Computed values

interface between W₃Y and ZrO₂ by r2SCAN (remark: a learned potential made the glass; this method failed a lab check: effective work function on HfO₂) -> effective metal work function 3.61 eV
Mo3Ir on amorphous ZrO2 by r2SCAN (remark: a learned potential made the glass; this method failed a lab check: effective work function on HfO₂) -> effective metal work function 4.04 eV
interface between Cr₃W and HfO₂ by r2SCAN (remark: a learned potential made the glass; this method failed a lab check: effective work function on HfO₂) -> effective metal work function 3.90 eV
PtRe on amorphous HfSiO4 by r2SCAN (remark: a learned potential made the glass; this method failed a lab check: effective work function on HfO₂) -> effective metal work function 4.88 eV